[r2SCAN+D3(BJ)] Bi3SbTe6 (space group Pm, no. 6), atomically thin sheet, 1 ML: cleavage energy Ecl = 0.32 J m⁻²